a Si dangling bond (backed by three Si) near the interface of HfSiO4 on Si(001), 0.5 Å into the Si from interface 2, the lower (001) face of Si against HfSiO4, total charge 0, reaction: Si• + HF → Si-F + H
functional: DFT-HSE06
remark: one path at one site in one model; the released atom ends up bonded, not free; not checked against measurements
initial-state energy relative to the isolated neutral dangling bond and gas-phase HF: -0.22 eV
transition-state energy relative to the isolated neutral dangling bond and gas-phase HF: 1.22 eV
energy of the final state with respect to the neutral dangling bond plus free HF: -0.42 eV

Si dangling bond (O_3≡Si•) near the interface of nitrided SiO2 on Si-strained Si0.75Ge0.25(110), 6.1 Å into the amorphous SiO2 from interface 1, total charge 0, reaction: Si• + HF → Si-F + H
functional: RPBE
remark: one path at one site in one model; the released atom ends up bonded, not free; the reactants have a lower arrangement; not checked against measurements
initial-state energy relative to the isolated neutral dangling bond and gas-phase HF: 0.01 eV

•Ge≡Ge3 defect near the SiO2/Ge(001) interface, 1.1 Å into the Ge from interface 2, total charge 0, reaction: Ge• + HF → Ge-F + H
functional: DFT-HSE06
remark: one path at one site in one model; not checked against measurements
initial-state energy relative to the isolated neutral dangling bond and gas-phase HF: -0.30 eV
energy of the final state with respect to the neutral dangling bond plus free HF: 1.57 eV
asymptotic reaction energy (separated reactants to separated products): 1.57 eV

threefold-coordinated Si atom with one dangling bond and three C neighbours, near the interface between SiO2 and 4H-SiC(1-100), 0.2 Å into the 4H-SiC from interface 1, total charge 0, reaction: Si• + HF → Si-F + H
functional: DFT-r2SCAN
remark: one path at one site in one model; the released atom ends up bonded, not free; not checked against measurements
initial-state energy relative to the isolated neutral dangling bond and gas-phase HF: -0.41 eV